DFT-PBEsol run on InGaSe2 (P4/nbm, no. 125) (remark: doubtful: the cell and its end members may not have kept one structure) finished: mixing energy relative to InSe and GaSe in the I4/mcm structure = 18.78 meV per atom